DFT results

gas-phase dissociation CHF=CH⁺ (rearranged) → CHFC + H⁺, parent molecule: 2-fluorovinyl radical
functional: ωB97M-V//ωB97X-D3(BJ)
remark: not checked against measurements
energy of dissociation at 0 K: 8.87 eV

dissociation of GeCl2⁻ into GeCl⁻ and Cl in the gas phase
functional: ωB97M-V//ωB97X-D3(BJ)
remark: not checked against measurements
energy of dissociation at 0 K: 4.27 eV

gas-phase dissociation InH2(NHMe)⁺ → InH2 + NHMe⁺ (rearranged)
functional: ωB97M-V//ωB97X-D3(BJ)
remark: not checked against measurements
energy of dissociation at 0 K: 1.07 eV

gas-phase fragmentation of ZrCl(OH)⁺ to Cl⁺ and neutral Zr(OH)
functional: ωB97M-V//ωB97X-D3(BJ)
remark: not checked against measurements
energy of dissociation at 0 K: 11.47 eV

gas-phase dissociation GeMe3Br⁺ → GeMe2Br + CH3⁺
functional: ωB97M-V//ωB97X-D3(BJ)
remark: not checked against measurements
energy of dissociation at 0 K: 3.65 eV

gas-phase dissociation Fe(CO)3(NCMe)⁺ → Fe(CO)2(NCMe) + CO⁺, NCMe: acetonitrile
functional: ωB97M-V//ωB97X-D3(BJ)
remark: not checked against measurements; a ground state's spin is unsure
energy of dissociation at 0 K: 9.66 eV

the gas-phase dissociation SiF3(OPh)⁻ → SiF3⁻ + OPh
functional: ωB97M-V//ωB97X-D3(BJ)
remark: not checked against measurements; the ion is at best metastable
energy of dissociation at 0 K: 1.69 eV

gas-phase dissociation PdCp⁺ → Pd⁺ + Cp
functional: ωB97M-V//ωB97X-D3(BJ)
remark: not checked against measurements
energy of dissociation at 0 K: 3.02 eV